Computed values

Calculations on a defect pair of a B substitutional on Si and a B substitutional on Si in 4H-SiC (4H polytype, charge -1, spin 1/2, on the hexagonal site of Si and the hexagonal site of Si, about C1 symmetry, nucleus: C with 4 Si at 1.88 to 1.89 Å, 2.96 Å from the atom with the most spin) with r²SCAN on HSE06 geometries yield a site spin magnetisation (Voronoi-cell integration) of 0.037 electrons. With PBEsol on HSE06 geometries, we obtain for a Fe substitutional in c-Si (charge 0, spin 2, about Cs symmetry, nucleus: Si with 3 Si at 2.34 to 2.35 Å and 1 Fe at 2.39 Å, 2.39 Å from the atom with the most spin) (remark: not a gapped ground state in this method) a site spin magnetisation (Voronoi-cell integration) of 0.137 electrons. Calculations on interstitial H in monoclinic HfO2 [P21/c] (charge 0, spin 1/2, about C1 symmetry, nucleus: O with 3 Hf at 2.04 to 2.14 Å and 1 H at 2.20 Å, 2.2 Å from the atom with the most spin) with r²SCAN on HSE06 geometries (remark: this charge is never the stable one) yield a site spin magnetisation (Voronoi-cell integration) of 0.062 electrons.